crystal & symmetry & theory & energy of formation [eV per atom] \\
\hline
NaGdS₂ & R-3m, rhombohedral & r2SCAN+rVV10 & -2.1 \\
Ti₃Mo₂Os₃ & R3m, rhombohedral & DFT-r2SCAN & -0.5 \\
Na₂TiV₂O₈ & C2/m, monoclinic & r2SCAN+rVV10 & -2.6 \\
NaTlFe2O6 & P21/m & r2SCAN+U & -1.3 \\